Computed values

| Compound | Case | Method | Remark | Result |
|---|---|---|---|---|
| decomposition of surface-bound RuOF4 to surface-bound RuOF3 and F on Ru(0001) with 9.8 coadsorbed O atoms per nm² | 1.02 nm² cell | harmonic transition-state theory on r²SCAN+rVV10//rev-vdW-DF2 | the same calculation in rev-vdW-DF2 missed its lab check on clean surfaces' barriers; the barrier may be too high, as the path starts above the reactants' lowest state; the layer rearranges into a higher form than its reference, and a lower one may exist; the path may rise further; only an estimate, as no saddle converged; may be too fast, as any rise to the separated fragments isn't counted | log10 of the reaction probability per collision from the gas (300 °C, if the layer doesn't block it) 0.0 |
| MoOF4* → MoOF3* + F* on Mo(110) already carrying 10.7 × 10¹⁴ CO/cm² | 1.12 nm² cell | harmonic transition-state theory on RPBE//rev-vdW-DF2 | any barrier to entering the layer is left out; may be too fast, as any rise to the separated fragments isn't counted | log10 of the reaction probability per collision from the gas (300 °C, if the layer doesn't block it) -18.2 |
| the reaction AlCl3* → AlCl2* + Cl* on Al/Ir-terminated IrAl(110) precovered with 3.9 Al per nm² | 1.02 nm² cell | harmonic transition-state theory on optB88-vdW//rev-vdW-DF2 | the same calculation in rev-vdW-DF2 missed its lab check on clean surfaces' barriers; may be too fast, as any rise to the separated fragments isn't counted | log10 of the reaction probability per collision from the gas (300 °C) 0.0 |
| step N2H4* → NH2NH* + H* on hfac-precovered Rh(111) (1.3 hfac/nm²) | 1.57 nm² cell, hfac: hexafluoroacetylacetonate | harmonic transition-state theory on rev-vdW-DF2 | this method missed its lab check on clean surfaces' barriers; any barrier to entering the layer is left out | log10 of the reaction probability per collision from the gas (300 °C, if the layer doesn't block it) 0.0 |
| CH3CH(CH3)OH* → CH3CH(CH3)O* + H* on EtCp-precovered Ir(111) (1.9 EtCp/nm²) | 1.61 nm² cell | harmonic transition-state theory on RPBE//rev-vdW-DF2 | any barrier to entering the layer is left out; may be too fast, as any rise to the separated fragments isn't counted | log10 of the reaction probability per collision from the gas (300 °C, if the layer doesn't block it) -11.6 |
| F transfer to the surface (WO2F2* → WO2F* + F*) on the Si-terminated (112) slab of tetragonal WSi2 with a preadsorbed O layer of 4.8 atoms nm⁻² | 1.24 nm² cell | harmonic transition-state theory on r²SCAN+rVV10//rev-vdW-DF2 | the same calculation in rev-vdW-DF2 missed its lab check on clean surfaces' barriers; the barrier may be too high, as the path starts above the reactants' lowest state; the saddle has no imaginary mode on a rigid slab; the surface itself rearranges; any barrier to entering the layer is left out | log10 of the reaction probability per collision from the gas (300 °C, if the layer doesn't block it) 0.0 |
| reaction TiCpCl3* → TiCl3* + (Cp)* on Al-terminated Al3Ti(110) precovered with 17.1 H per nm² | 1.4 nm² cell | harmonic transition-state theory on r²SCAN+rVV10//rev-vdW-DF2 | the same calculation in rev-vdW-DF2 missed its lab check on clean surfaces' barriers; the layer rearranges into a higher form than its reference, and a lower one may exist; the search may have missed a lower arrangement of the layer; the path may rise further; any barrier to entering the layer is left out; only an estimate, as no saddle converged; may be too fast, as any rise to the separated fragments isn't counted | log10 of the reaction probability per collision from the gas (300 °C, if the layer doesn't block it) -4.6 |
| reaction Ti(CH3)2Cp2* → Ti(cyclo[CCHCHCHCH])(CH3)2(Cp)* + H* on Si-terminated C54-TiSi2(111) precovered with 8.8 Cl per nm² | 1.82 nm² cell | harmonic transition-state theory on rev-vdW-DF2 | this method missed its lab check on clean surfaces' barriers; the barrier may be far too high, as the path may not begin at the reactant's lowest pose; the surface itself rearranges; counts from the reactant's rearranged layer; the top may be too high, as its layer is in a higher form than the reactant's; may include a further rebuilding of the surface; may be too fast, as any rise to the separated fragments isn't counted | log10 of the reaction probability per collision from the gas (300 °C, if the layer doesn't block it) -22.4 |
| CoH(PF3)4(a) → Co(PF3)4(a) + H(a) on Si-terminated CoSi2(111) predosed to a coverage of 5.4 Cl atoms/nm² | 1.49 nm² cell | harmonic transition-state theory on RPBE//rev-vdW-DF2 | only an estimate, as no saddle converged; may be too fast, as any rise to the separated fragments isn't counted | log10 of the reaction probability per collision from the gas (300 °C, if the layer doesn't block it) -17.1 |
| the reaction SiH2Cl2* → SiH2Cl* + Cl* on Si-terminated IrSi(011) (axes b < a < c) precovered with 5.1 F per nm² | 1.57 nm² cell | harmonic transition-state theory on rev-vdW-DF2 | this method missed its lab check on clean surfaces' barriers; any barrier to entering the layer is left out; only an estimate, as no saddle converged | log10 of the reaction probability per collision from the gas (300 °C, if the layer doesn't block it) -5.2 |
| the reaction Ni(EtCp)2* → Ni(cyclo[C(CHCH3)CHCHCHCH])(EtCp)* + H* on Ni/Si-terminated NiSi(111) precovered with 5.2 Cl per nm² | 1.54 nm² cell | harmonic transition-state theory on optB88-vdW//rev-vdW-DF2 | the same calculation in rev-vdW-DF2 missed its lab check on clean surfaces' barriers; the layer rearranges into a higher form than its reference, and a lower one may exist; the search may have missed a lower arrangement of the layer; any barrier to entering the layer is left out; may be too fast, as any rise to the separated fragments isn't counted | log10 of the reaction probability per collision from the gas (300 °C, if the layer doesn't block it) -0.4 |
| reaction ScCp2Cl* → ScCp2* + Cl* on Al/Sc-terminated Al3Sc(111) precovered with 10.3 H per nm² | 2.03 nm² cell | harmonic transition-state theory on RPBE//rev-vdW-DF2 | any barrier to entering the layer is left out; may be too fast, as any rise to the separated fragments isn't counted | log10 of the reaction probability per collision from the gas (300 °C, if the layer doesn't block it) -14.0 |
| reaction Ti(N(CH3)2)2Cl2* → Ti(N(CH3)2)2Cl* + Cl* on Al-terminated γ-TiAl(110) precovered with 5.8 C2H5 per nm² | 1.37 nm² cell | harmonic transition-state theory on r²SCAN+rVV10//rev-vdW-DF2 | the same calculation in rev-vdW-DF2 missed its lab check on clean surfaces' barriers; the barrier may be too high, as the path starts above the reactants' lowest state; the surface itself rearranges; the energy of spin polarization is rev-vdW-DF2's; the program warned about an electronic state; the layer rearranges into a higher form than its reference, and a lower one may exist; may include a further rebuilding of the surface; the slab's lower magnetic state isn't used; may be too fast, as any rise to the separated fragments isn't counted | log10 of the reaction probability per collision from the gas (300 °C, if the layer doesn't block it) -11.2 |
| the reaction Pt(CH3)2(CO)2* → Pt(CH2)(CH3)(CO)2* + H* on Si-terminated PtSi(011) (axes b < a < c) precovered with 2.5 H per nm² | 1.58 nm² cell | harmonic transition-state theory on rev-vdW-DF2 | this method missed its lab check on clean surfaces' barriers; may be too fast, as any rise to the separated fragments isn't counted | log10 of the reaction probability per collision from the gas (300 °C, if the layer doesn't block it) -4.5 |
| Al(C2H5)2(Cp)* ⟶ Al(C2H5)(Cp)* + C2H5* on Al/Ru-terminated RuAl (110) | - | harmonic transition-state theory on RPBE//rev-vdW-DF2 | - | log10 of the reaction probability per collision from the gas (300 °C) -0.3 |
| Al(CH3)2Cl* → Al(CH3)2* + Cl* on Al/Ni-terminated NiAl(110) with 3.0 Me-amd per nm² | 1.64 nm² cell, Me-amd: N,N'-dimethylacetamidinate | harmonic transition-state theory on RPBE//rev-vdW-DF2 | may be too fast, as any rise to the separated fragments isn't counted | log10 of the reaction probability per collision from the gas (300 °C, if the layer doesn't block it) -36.7 |